Simulation summary

* Ni2FeSbO6 [R3], (11-23) surface: r2SCAN+U (remark: may be polar) surface energy 1.47 J/m²
* HfMnO3(11-21) [P6_3cm, No. 185]: r2SCAN+U (remark: may be polar) surface energy 1.32 J/m²
* Be19N10O2Si(0001) [P6_3/mmc, No. 194]: DFT-r2SCAN (remark: may be polar) surface energy 1.49 J/m²
* Ca3NOPm3Tl2(0001) [R3m, No. 160]: r2SCAN+rVV10 surface energy 1.22 J/m²
* GaTi2V(010) [Cmcm, No. 63]: DFT-PBEsol surface energy 2.24 J/m²
* Cu4I3Br [I-42m], (001) surface: DFT-r2SCAN surface energy 0.15 J/m²
* Co7Ni(110) [Fm-3m, No. 225]: DFT-r2SCAN surface energy 2.66 J/m²
* γ-silicon nitride(210): DFT-r2SCAN surface energy 3.18 J/m²; vs measured: Si3N4 (phase not stated): mean surface energy = 1.8 J/m² (powder, clean, not oxidised)
* BeGaLa(11-22) [P-6m2, No. 187]: DFT-r2SCAN surface energy 1.18 J/m²
* CuMn2NaSe3(111) [Cmcm, No. 63]: DFT-r2SCAN surface energy 0.41 J/m²
* Al4B11Be5KO28(110) [P2, No. 3]: DFT-r2SCAN surface energy 1.36 J/m²
* calcium metasilicate(02-21) [R-3, No. 148]: DFT-r2SCAN (remark: perhaps lowered by a distortion) surface energy 1.05 J/m²
* Na2P3Rb3Si(001) [Cmce, No. 64]: DFT-r2SCAN surface energy 0.15 J/m²
* Hg2O7S2(101) [P2, No. 3]: DFT-r2SCAN surface energy 0.07 J/m²
* Fe15Pd [Pm-3m], (110) surface: DFT-r2SCAN surface energy 2.42 J/m²
* NdO7W2(001) [I4/mmm, No. 139]: DFT-r2SCAN surface energy 0.11 J/m²
* B2Mo2O9(10-2) [P2_1/c, No. 14]: DFT-r2SCAN surface energy 0.22 J/m²
* Cu2O15V6(10-1) [C2/m, No. 12]: DFT-r2SCAN (remark: perhaps lowered by a distortion) surface energy 0.66 J/m²
* MgO6Os2(10-10) [P321, No. 150]: DFT-r2SCAN surface energy 1.50 J/m²
* AlMn3Th2(02-21) [R-3m, No. 166]: DFT-r2SCAN surface energy 1.40 J/m²
* IrMn3(001) [I4/mmm, No. 139]: DFT-r2SCAN surface energy 2.01 J/m²
* Fe2Li2O9Ru2(10-12) [P-3c1, No. 165]: DFT-r2SCAN surface energy 1.19 J/m²
* Na2O6OsV(100) [C2/m, No. 12]: DFT-r2SCAN surface energy 0.90 J/m²
* LiI [Fm-3m], (210) surface: DFT-r2SCAN surface energy 0.16 J/m²